{"formula": "digallium pentatelluride (Ga2Te5)", "sg": "I4/m, tetragonal", "case": "n-type conduction", "xc": "PBEsol on HSE06 bands + SOC", "remark": "The mobility isn't shown to be converged with the carriers' mesh of wavevectors", "drift mobility at 300 K [cm²/(V s)]": 310, "weighted mobility at 300 K [cm²/(V s)]": 140, "diffusion coefficient at 300 K [cm²/s]": 8.0, "momentum relaxation time at 300 K [fs]": 40, "conductivity mass at 300 K [m_e]": 0.22, "density of states mass of all valleys at 300 K [m_e]": 0.59}